{"formula": "FeS6F2", "sg": "P-1", "case": "spins alternating (001) planes", "xc": "r²SCAN0", "computed band gap [eV]": 3.46}
{"formula": "intermetallic Sr₂CuAuIn₄", "sg": "#38", "xc": "HSE06", "energy of formation [eV per atom]": -0.46}